Calculated properties

formula	symmetry	functional	remark	highest zone-center phonon [cm-1]
Ca2ZnN2	I4/mmm	DFT (PBEsol)	without LO-TO splitting	682